Simulation summary

- TiNiCu (I4mm), neutral copper monovacancy, 27-atom supercell: PBE average outward displacement of the defect's nearest neighbors -0.030 Å, maximum displacement of a host atom from its unrelaxed position 0.555 Å
- (001) Ti$_2$NbN$_3$ surface (I4/mmm), 12.8 Å slab: PBEsol work function 3.24 eV
- HfAl3 (C2/m), Si substituting for Al (site 1 of 3), 1 in 24: PBEsol unit-cell parameter a 5.587 Å, lattice parameter b 5.588 Å, cell length c 9.001 Å, average distance from the dopant site to its 12 nearest neighbors 2.863 Å, atomic volume change ΔΩ/Ω$_0$ -0.509 %
- (11-20) Ga$_3$PAs$_2$ surface (P3m1), 9.9 Å slab: PBE0@PBE CBM depth below vacuum 3.73 eV